Crystal	Symmetry	Case	Method	Remark	Result	measured
TaW₃S₈	Pmm2	neutral S-site vacancy (site 4 of 4), 24 atoms/cell	PBE+D3(BJ)	-	mean density of states in a window of roughly ±0.4 eV centred on EF 0.259 states/eV per atom	-
Na₃TlTe₃	Pm3̄m	-	r²SCAN	doubtful	mean density of states in a window of roughly ±0.4 eV centred on EF 0.432 states/eV per atom	-
Th₂AsPTe₂	P4̄m2	-	r2SCAN+SOC	-	mean density of states in a window of roughly ±0.4 eV centred on EF 0.239 states/eV per atom; mixing enthalpy with respect to P4/nmm ThAsTe and P4/nmm ThPTe 5.098 meV per atom	-
MgScAg2	P4/mmm	-	PBE	doubtful: the average over energy may be far from the value at the Fermi level itself, and can even change the other way	mean density of states in a window of roughly ±0.4 eV centred on EF 0.772 states/eV per atom	-
Pt₂B	P6₃/mmc	Ir substituting for Pt, 6.25% Ir doping	PBE	-	mean density of states in a window of roughly ±0.4 eV centred on EF 0.513 states/eV per atom	-
ZrVSi4	F222	-	PBEsol	-	mean density of states in a window of roughly ±0.4 eV centred on EF 0.326 states/eV per atom	-
L10 NiFe	P4/mmm	neutral Fe-site vacancy, 32 atoms/cell	PBEsol	-	mean density of states in a window of roughly ±0.4 eV centred on EF 0.859 states/eV per atom; near-EF spin polarization -31.48 %; total spin moment per cell 48.44 μB; largest on-site spin moment 2.705 μB	-
D03-ordered Fe₃Al	-	-	PBE	-	mean density of states in a window of roughly ±0.4 eV centred on EF 0.962 states/eV per atom; near-EF spin polarization -36.03 %; largest on-site spin moment 2.362 μB	ordered moment = 2.14 μB (ordered bcc, for Fe, Fe site with eight Fe neighbours)
HfSnSe₄	P2/m	-	r²SCAN	-	mean density of states in a window of roughly ±0.4 eV centred on EF 0.163 states/eV per atom	-
HfZr₂MoB₈	Pmmm	-	optB88-vdW	-	mean density of states in a window of roughly ±0.4 eV centred on EF 0.246 states/eV per atom	-
Fe₂Si	I4/mmm	-	PBEsol	-	mean density of states in a window of roughly ±0.4 eV centred on EF 0.860 states/eV per atom; near-EF spin polarization 22.51 %; largest on-site spin moment 1.178 μB	-
TaMoN₂	P3	In substituting for Mo (site 2 of 3), substituted fraction x = 1/9	PBEsol	-	mean density of states in a window of roughly ±0.4 eV centred on EF 0.427 states/eV per atom	-
Sn₄S₄Se₃Te	P3m1	neutral Se-site vacancy (site 2 of 3), 36 atoms/cell	LDA	-	mean density of states in a window of roughly ±0.4 eV centred on EF 0.183 states/eV per atom	-
TaMoS₄	P6̄m2	Br substituting for S (next to 3 Ta), substituted fraction x = 1/16	PBE+D3(BJ)	-	mean density of states in a window of roughly ±0.4 eV centred on EF 0.243 states/eV per atom	-
Pt₂SSe₂Te	P3m1	As substituting for S, substituted fraction x = 1/4	PBE+D3(BJ)	-	mean density of states in a window of roughly ±0.4 eV centred on EF 0.279 states/eV per atom	-
TiHfCN	P4mm	Zr substituting for Hf (next to 4 C and 2 N), 12.5% Zr	PBEsol	-	mean density of states in a window of roughly ±0.4 eV centred on EF 0.257 states/eV per atom	-
Ag₃Ga	R3̄m	-	MS2	-	mean density of states in a window of roughly ±0.4 eV centred on EF 0.324 states/eV per atom	-
Pd₄Ga₁₉Pb	P4/m	-	RPBE	doubtful	mean density of states in a window of roughly ±0.4 eV centred on EF 0.257 states/eV per atom	-
SnGe₅	C2/m	As substituting for Sn, 16.7% As doping	r²SCAN	-	mean density of states in a window of roughly ±0.4 eV centred on EF 0.112 states/eV per atom	-
2H-LaBr2	P63/mmc	Sr substituting for La, 1 in 8	r2SCAN+rVV10	doubtful	mean density of states in a window of roughly ±0.4 eV centred on EF 0.807 states/eV per atom	-
SnGeSe4	P2/m	P substituting for Se (next to 2 Ge and 1 Sn), 1 in 16	r2SCAN+D3(BJ)	-	mean density of states in a window of roughly ±0.4 eV centred on EF 0.358 states/eV per atom	-
fluorite-type CoSi₂	Fm3̄m	Ga substituting for Si, substituted fraction x = 1/16	r2SCAN+SOC	-	mean density of states in a window of roughly ±0.4 eV centred on EF 0.368 states/eV per atom	-
ordered Hf₀.₂₅Ti₀.₇₅N	C2/m	-	r²SCAN	-	mean density of states in a window of roughly ±0.4 eV centred on EF 0.392 states/eV per atom	-
Hf₂Ta₂TiSe₁₀	P3m1	-	rev-vdW-DF2	-	mean density of states in a window of roughly ±0.4 eV centred on EF 0.333 states/eV per atom	-